Simulation summary

r²SCAN predicts that TaNbPtCo3 (space group R3m, #160) (remark: doubtful: the cells may be in different spin or electronic states, so their differences needn't come from the stated change) has a density of states within about 0.2 eV of the Fermi energy of 1.267 states/eV per atom.

r²SCAN gives L12 TiAl3 (space group Pm-3m, #221) (ε = -3% along [110], all other strain components zero) a density of states within about 0.2 eV of the Fermi energy of 0.537 states/eV per atom, an average vF of 5.409 10⁵ m/s, an energy relative to the unstrained structure of 11.24 meV atom⁻¹ and a uniaxial stress (tension positive) of -8.027 GPa.

r²SCAN predicts that KB6 (space group Pm-3m, #221) has a density of states within about 0.2 eV of the Fermi energy of 0.204 states/eV per atom, a Voigt–Reuss–Hill shear modulus of 112.2 GPa, a Hill-averaged Young's modulus of 265.8 GPa, a single-crystal elastic constant C11 of 357.6 GPa, a single-crystal elastic constant C12 of 31.53 GPa and a single-crystal elastic constant C44 of 87.04 GPa.

LDA (VWN) gives Ta2RuGe2 (space group P4/mbm) (on the lattice of Hf2RuGe2) a density of states within about 0.2 eV of the Fermi energy of 0.411 states/eV per atom.

TASK predicts that Ni2CoGe (space group F-43m, #216) has a density of states within about 0.2 eV of the Fermi energy of 0.991 states/eV per atom and an average vF of 2.209 10⁵ m/s.

PBEsol predicts that Np (space group Im-3m, #229) has a density of states within about 0.2 eV of the Fermi energy of 3.274 states/eV per atom and an average vF of 2.981 10⁵ m/s.

LDA predicts that TcF6 (space group R-3) (at 2 GPa) has a density of states within about 0.2 eV of the Fermi energy of 1.553 states/eV per atom.

PBEsol gives TiFe2AlO6 (space group P4/mmm, #123) (remark: doubtful) a density of states within about 0.2 eV of the Fermi energy of 0.771 states/eV per atom, a spin polarization near the Fermi level of -55.70 % and a maximum local spin moment of 2.132 Bohr magnetons.